Formula & Case & Functional & Remark & Result \\
\hline
clean Mo(110) surface & C atom (bonded to O and Cr, and to 3 Mo of the surface; one of 3 alike) of intact adsorbed Cr(CO)6, coverage 0.89 per nm² & PBEsol ΔSCF on r2SCAN+rVV10 geometries & not checked against measurements & C 1s CLS with the bare substrate's work function added, vs. gaseous Cr(CO)$_{6}$ (C site bonded to O and Cr) -3.96 eV \\
Si$_{0.5}$Ge$_{0.5}$(100)-(2×1) with the dangling bond of every dimer atom saturated by one Cl & C atom (in CH3AlCl; bonded to 3 H and Al) of reacted AlMe2Cl (split into CH3AlCl2 (with Cl from the slab, on Cl) and CH3 (on Si)), coverage 0.82 per nm² & HSE06 ΔSCF on r2SCAN+rVV10 geometries & not checked against measurements; one random arrangement of the alloy; other products may be lower & ΔBE(C 1s) vs. C bonded to 3 H and Al in AlMe2Cl(g) -1.24 eV \\
clean Ti(0001) surface & C atom (bonded to 6 Ti of the surface) of reacted Mo(CO)6 (split into C4MoO4 (on Ti), C (on Ti), O (on Ti) and CO (on Ti)), coverage 0.84 per nm² & PBEsol ΔSCF on r2SCAN+rVV10 geometries & not checked against measurements; other products may be lower & C 1s core-level shift (work function of the adsorbate-free surface added) with respect to C bound to O and Mo in gaseous molybdenum hexacarbonyl -6.66 eV \\
bare Cu(111) & C atom (bonded to 3 H and S; one of 2 alike) of intact adsorbed Me2S2, coverage 1.14 per nm² & RPBE ΔSCF on r2SCAN+rVV10 geometries & not checked against measurements; at best metastable, as a reacted form is lower & core-level C 1s binding-energy shift (relative to C bonded to 3 H and S in gaseous Me2S2, after adding the adsorbate-free surface's work function) -0.93 eV \\
α-cristobalite SiO2(101) with 2.4 OSiMe3 and 2.4 OH per nm² & C atom (in a molecule with no bond to the surface; bonded to 3 H and C; one of 2 alike) of intact adsorbed iPrOH, coverage 0.61 per nm² & HSE06 ΔSCF on r2SCAN+rVV10 geometries & not checked against measurements; one of several forms of this termination & core-level C 1s binding-energy shift relative to C bonded to 3 H and C in gaseous iPrOH, a mean over 2 such atoms -0.95 eV \\
bare (100)-oriented germanium surface with asymmetric dimers in a primitive (2×2) pattern & C atom (in C2H6In; bonded to 3 H and In; one of 2 alike) of the adsorbed product of the step InMe3 → InMe2* + Me*, coverage 0.78 per nm² & r2SCAN ΔSCF on r2SCAN+rVV10 geometries & not checked against measurements; the product may have lower forms & C 1s CLS (ref.: C bonded to 3 H and In in InMe3 gas) -1.45 eV; initial-state part of the C 1s shift relative to C bonded to 3 H and In in gaseous InMe3 0.50 eV; ΔBE_FS(C 1s) vs. C bonded to 3 H and In in gas-phase In(CH3)3 -1.95 eV \\
bare rutile-phase TiO$_{2}$ (110) substrate & C atom (in C2H3O2; bonded to 3 H and C) of reacted acetic acid (split into C2H3O2 (on Ti) and H (on O)), coverage 0.87 per nm² & HSE06 ΔSCF on r2SCAN+rVV10 geometries & not checked against measurements; other products may be lower & C 1s BE shift (reference: C attached to C and 3 H in AcOH vapor) -0.29 eV \\
clean W(110) surface & C atom (bonded to 3 H and C) of intact adsorbed butanal, coverage 0.88 per nm² & RPBE ΔSCF on r2SCAN+rVV10 geometries & not checked against measurements; the hole is probably overscreened in this small cell & core-level C 1s binding-energy shift (relative to C bonded to 3 H and C in gaseous butanal, after adding the adsorbate-free surface's work function) -0.93 eV \\
Ir(111)-(2×2)-O (θ = 1/4, fcc sites) & C atom (in C6H19N3Si; bonded to 3 H and N; one of 6 alike) of reacted SiH(NMe2)3 (rearranged), coverage 0.98 per nm² & r2SCAN ΔSCF on r2SCAN+rVV10 geometries & not checked against measurements; other products may be lower & ΔBE(C 1s) vs. C bonded to 3 H and N in SiH(NMe2)3(g) (adsorbate-free surface work function added) 0.19 eV \\
hydroxylated monoclinic HfO2(001), with 7.6 bridging OH per nm² & C atom (bonded to H and 2 C; one of 3 alike) of intact adsorbed pyridine, coverage 0.95 per nm² & r2SCAN ΔSCF on r2SCAN+rVV10 geometries & not checked against measurements & shift in C 1s binding energy relative to C with H and 2 C neighbours in gas-phase pyridine, averaged over 3 such atoms -0.11 eV; initial-state part of the C 1s shift (relative to C bonded to H and 2 C in gaseous pyridine, a mean over 3 such atoms) 1.00 eV; final-state (screening) part of the C 1s shift (relative to C bonded to H and 2 C in gaseous pyridine, a mean over 3 such atoms) -1.11 eV \\
bare zinc-blende ZnS(110) & C atom (bonded to 3 H and Si; one of 3 alike) of intact adsorbed SiMe3(NMe2), coverage 0.82 per nm² & PBEsol ΔSCF on r2SCAN+rVV10 geometries & not checked against measurements & C 1s core-level shift relative to C bonded to 3 H and one Si in gas-phase SiMe3(NMe2) 0.05 eV \\
bare Pnma-NiSi(010) (shortest cell edge along b) & C atom (bonded to 3 H and C; one of 4 alike) of intact adsorbed Zr(NEtMe)4, coverage 0.44 per nm² & PBEsol ΔSCF on r2SCAN+rVV10 geometries & not checked against measurements; the thin slab distorts; the surface is metastable, as it has a lower form; partly dissociated, with a bond stretched by over 18% & core-level C 1s binding-energy shift (relative to C bonded to 3 H and C in gaseous Zr(NEtMe)4, after adding the adsorbate-free surface's work function) -0.77 eV \\
fluorinated bixbyite In$_{2}$O$_{3}$(111) surface (3.4 bridging F/nm²) & C atom (in C5H7O2; bonded to O and 2 C; one of 2 alike) of reacted acetylacetone (enol) (split into C5H7O2 (on In) and H (on O)), coverage 0.56 per nm² & PBEsol ΔSCF on r2SCAN+rVV10 geometries & not checked against measurements; other products may be lower & C 1s core-level shift (CLS) vs. C bonded to O and 2 C in gas-phase Hacac (C–O 1.25 Å, C–C 1.43–1.50 Å) -0.61 eV \\
Si(100)-2×1 surface saturated with H–Si–Si–OH dimers, all oriented the same way within a row & C atom (in C16H41HfN4; bonded to 3 H and C; one of 8 alike) of reacted Hf(NEt2)4 (turned into C16H41HfN4 (with H from the slab, on O)), coverage 0.42 per nm² & PBEsol ΔSCF on r2SCAN+rVV10 geometries & not checked against measurements; the surface is metastable, as it has a lower form; other products may be lower & core-level C 1s binding-energy shift (relative to C bonded to 3 H and C in gaseous Hf(NEt2)4) -0.40 eV \\
adsorbate-free β-Si$_{3}$N$_{4}$(10$\bar{1}$0) & C atom (bonded to 3 H and N; one of 2 alike) of intact adsorbed HNMe2, coverage 0.76 per nm² & PBEsol ΔSCF on r2SCAN+rVV10 geometries & not checked against measurements; a bond of the surface opens & C 1s BE shift from C bonded to 3 H and N in gas-phase Me2NH 1.27 eV \\
O(2×2)/Ru(0001) surface with hcp-site O at 1/4 ML coverage & C atom (in C6H18N3Ti; bonded to 3 H and N; one of 6 alike) of the adsorbed product of the step Ti(NMe2)4 → Ti(NMe2)3* + NMe2*, coverage 0.99 per nm² & RPBE ΔSCF on r2SCAN+rVV10 geometries & not checked against measurements; the product may have lower forms; the hole is probably overscreened in this small cell; a charge-transfer final state, so the main line may lie higher & core-level C 1s binding-energy shift (relative to C bonded to 3 H and N in gaseous Ti(NMe2)4, a mean over 8 such atoms, after adding the adsorbate-free surface's work function) 0.28 eV \\